Calculations on the reaction [C4H9S]* + ZrCp(NMe2)3 → NMe2* + [C4H9S]Zr(C5H5)(NMe2)2 (ZrCp(NMe2)3 = (cyclopentadienyl)tris(dimethylamido)zirconium) at a full inhibitor layer of butanethiol (bound by BuSH + OH* → C4H9S* + H2O; 3.3 per nm²) on amorphous HfO2 with 6.7 OH per nm² (1.19 nm² cell) with rev-vdW-DF2//r2SCAN+rVV10 (remark: not checked against measurements; one patch of a glass that a learned potential made) yield a ΔE, separated reactants → adsorbed products of -0.34 eV and a ΔE$_r$ for non-interacting reactants going to non-interacting products of 0.30 eV.
With transition-state theory on optB88-vdW//r2SCAN+rVV10, we obtain for the reaction [C2H5S]* + Ru(EtCp)2 → EtCp* + [C2H5S]Ru(EtCp) (Ru(EtCp)2 = bis(ethylcyclopentadienyl)ruthenium) at a full inhibitor layer of ethanethiol (bound by EtSH → C2H5S* + ½ H2; 5.0 per nm²), less one molecule per cell, on clean (100)-oriented TiN surface (1.78 nm² cell, gas at 10 Pa) (remark: not checked against measurements; from a constrained structure, not a true saddle; with estimated vibrations) an activation energy for reaction out of the adsorbed state from the Arrhenius equation at 250 °C of 2.14 eV, a log10 of the surface reaction rate constant relative to the adsorbed state, k in s⁻¹, T = 250 °C of -7.1 and a log10 of the reactive uptake coefficient at 250 °C of -25.2.
With rev-vdW-DF2//r2SCAN+rVV10, we obtain for the reaction Hf(NMe2)4 → C8H23HfN4* + H* (by C-H scission; Hf(NMe2)4 = tetrakis(dimethylamido)hafnium) at a full inhibitor layer of pentanenitrile (bound by BuCN → C5H8N* + ½ H2; 2.5 per nm²) on pristine Ru(0001) (1.57 nm² cell) (remark: not checked against measurements) an apparent activation energy relative to the separated reactants of -0.07 eV, a barrier height measured from the adsorbed state of 0.61 eV, a transition-state destabilization by the inhibitor (positive if raised), inhibited minus uninhibited surface at their respective best sites of 2.76 eV and a ΔE, separated reactants → adsorbed products of -0.48 eV.
Calculations on MoCl5 adsorbed on a full inhibitor layer of 1-octanethiol (bound by OctSH → C8H17S* + ½ H2; 6.1 per nm²), less one molecule per cell, on pristine W(110) (1.48 nm² cell) with r2SCAN+rVV10 (remark: not checked against measurements; it binds more strongly between the inhibitors; the adsorbed precursor is ionized, so this holds only at about one per cell) yield a molecular adsorption energy (negative if bound) of -1.26 eV.